{"formula": "magnesium oxide MgO", "sg": "Fm-3m", "case": "pair made of Mg-site Ga and interstitial H (Ga_Mg–H_i), charge -1, spin 1/2, about C3v symmetry, nucleus: Mg with 6 O at 1.94 to 2.13 Å, 4.21 Å from the atom with the most spin, mean of 3 alike", "xc": "HSE", "remark": "this charge is never the stable one", "quadrupole coupling eQVzz/h of ²⁵Mg [MHz]": -9.89, "field-gradient asymmetry η": 0.02, "net spin on the atom (in its Voronoi cell) [electrons]": 0.003, "net s spin on the atom (in its PAW sphere) [electrons]": 0.001, "net p spin on the atom (in its PAW sphere) [electrons]": 0.001}